DFT results

the reaction Ti(N(CH3)2)2(NH3)* → Ti(N(CH3)2)2* + NH3* on N/Ti-terminated TiN(100) by rev-vdW-DF2 → Ti-N distance in the transition state (breaking bond) 2.71 Å, magnitude of the transition state's imaginary frequency (rigid slab) 153 cm-1, net Bader charge on the adsorbate in the transition state 0.04 e, zero-point correction to the forward barrier -0.03 eV